TiCoAl4 (Amm2), neutral point defect V_Co, 36 atoms per supercell by DFT (PBEsol) => average DOS within approximately ±0.4 eV of the Fermi level 0.563 states/eV per atom